First-principles data

Within r2SCAN+rVV10, MnO(100) deposited on Rh2S3(100) is found to have a work of interfacial separation of 0.941 J/m^2, a minimum interfacial distance of 2.50 Å and an interface dipole potential step ΔV of -1.30 eV.
Pt(110) deposited on BaSiN2(010) was studied in r2SCAN+rVV10 (remark: this method failed a lab check: work of separation), where its work of interfacial separation equals 1.24 J/m^2.
R-3m NaYS2(10-14) on F-43m BAs(110), fit 3 was studied in r2SCAN+rVV10, where its work of interfacial separation equals 0.372 J/m^2, its minimum interfacial distance equals 1.97 Å and its interface dipole potential step ΔV equals -0.840 eV.
monoclinic BiVO4(010) deposited on BaO2(001) was studied in r2SCAN+rVV10, where its work of interfacial separation equals 0.640 J/m^2, its minimum interfacial distance equals 2.75 Å and its interface dipole potential step ΔV equals 0.576 eV.
TiAl3(112) deposited on CaSb2O6(10-11), coincidence cell 4 was studied in r2SCAN+rVV10 (remark: this method failed a lab check: work of separation), where its work of interfacial separation equals 2.51 J/m^2.
Within r2SCAN+rVV10, Ag3Sn(100) deposited on Cu(100), coincidence cell 4 is found to have a work of interfacial separation of 2.47 J/m^2, a minimum interfacial distance of 2.63 Å and a Φ(Ag3Sn) − Φ(Cu) of -0.0920 eV.
Within r2SCAN+rVV10, ScB12(111) deposited on Ru(0001) is found to have a work of interfacial separation of 6.20 J/m^2, a minimum interfacial distance of 2.14 Å and a Φ(ScB12) − Φ(Ru) of 0.995 eV.
ZrH2(101) deposited on HfS3(001) was studied in r2SCAN+rVV10 (remark: this method failed a lab check: work of separation), where its work of interfacial separation equals 1.29 J/m^2.
Fm-3m TaN(100) on R-3c AlF3(01-12) was studied in r2SCAN+rVV10 (remark: this method failed a lab check: work of separation), where its work of interfacial separation equals 0.832 J/m^2.
Ta4AlC3(0001) deposited on TiC(100), coincidence cell 2 was studied in r2SCAN+rVV10, where its work of interfacial separation equals 3.81 J/m^2, its minimum interfacial distance equals 2.23 Å and its Φ(Ta4AlC3) − Φ(TiC) equals 0.281 eV.
FePt(001) deposited on Cu(110), coincidence cell 3 was studied in r2SCAN+rVV10, where its work of interfacial separation equals 3.43 J/m^2, its minimum interfacial distance equals 2.34 Å and its Φ(FePt) − Φ(Cu) equals -0.260 eV.
Within r2SCAN+rVV10, Ba2ZrS4(001) deposited on GaAs(100) is found to have a work of interfacial separation of 0.598 J/m^2, a minimum interfacial distance of 2.35 Å and an interface dipole potential step ΔV of -1.76 eV.
Within r2SCAN+rVV10, BaSe(100) deposited on CaF2(111) is found to have a work of interfacial separation of 0.375 J/m^2, a minimum interfacial distance of 2.70 Å and an interface dipole potential step ΔV of -0.0234 eV.
F-43m ZnTe(110) on Fm-3m Na2Se(110), fit 2 was studied in r2SCAN+rVV10, where its work of interfacial separation equals 0.312 J/m^2, its minimum interfacial distance equals 2.47 Å and its interface dipole potential step ΔV equals 1.03 eV.
Within r2SCAN+rVV10, Y2C(10-14) deposited on CaO(100) (remark: this method failed a lab check: work of separation) is found to have a work of interfacial separation of 0.814 J/m^2.
CaGeN2(110) deposited on Ga2AsP(100) [zincblende (110)], coincidence cell 2 was studied in r2SCAN+rVV10, where its work of interfacial separation equals 1.37 J/m^2, its minimum interfacial distance equals 1.90 Å and its interface dipole potential step ΔV equals -1.60 eV.